First-principles data

compound; symmetry; functional; average volume per atom [Å3/atom]
GaInCd₄Ag₂Se₈; #38; hybrid DFT (HSE06); 27.8